Compound & System & Method & Remark & Result \\
\hline
anatase polymorph of TiO₂ with 4 Al and 4 Sb incorporated substitutionally at Ti sites for every 8 formula units & most stable configuration found, cell and ions fully relaxed, P2/c symmetry & r²SCAN+rVV10 & not checked against measurements & average Al bond length 1.906 Å; shortest Al–X bond (X = any bonded atom) 1.861 Å; ECoN(Al) 5.9; maximum deviation of aluminum from its ideal crystallographic position 0.08 Å; average Sb bond length 1.975 Å; shortest Sb–X bond (X = any bonded atom) 1.932 Å \\
rutile TiO₂ with 2 Al_Ti and 1 V_O per 16-f.u. cell & coherent (101) epitaxy on IrO₂, most stable of the configurations tested, Cm & r²SCAN+rVV10 & not checked against measurements; the rutile cell can't hold a distortion that may lower it; functionals give different space groups; for one orientation of the dopants & average Al bond length 1.898 Å; shortest Al–X bond (X = any bonded atom) 1.865 Å; ECoN(Al) 6; maximum deviation of aluminum from its ideal crystallographic position 0.07 Å; average Ti bond length 1.934 Å; shortest Ti–X bond (X = any bonded atom) 1.755 Å \\
rutile TiO₂ with 2 Al_Ti and 1 V_O per 16-f.u. cell & lowest-energy configuration found, (001) film under +2% biaxial strain, space group Cm & r²SCAN+rVV10 & not checked against measurements; the rutile cell can't hold a distortion that may lower it & average Al bond length 1.913 Å; shortest Al–X bond (X = any bonded atom) 1.858 Å; ECoN(Al) 5.9; maximum deviation of aluminum from its ideal crystallographic position 0.08 Å; average Ti bond length 1.941 Å; shortest Ti–X bond (X = any bonded atom) 1.740 Å \\
perovskite SrTiO₃:La,Al (1 La_Sr + 1 Al_Ti per 4 f.u.) & film orientation: (110), biaxial strain: +2%, space group: P1, configuration: lowest in energy found & r²SCAN+rVV10 & not checked against measurements; for one orientation of the dopants & average Al bond length 1.935 Å; shortest Al–X bond (X = any bonded atom) 1.914 Å; ECoN(Al) 6; maximum deviation of aluminum from its ideal crystallographic position 0.02 Å; maximum deviation of oxygen from its ideal crystallographic position 0.32 Å \\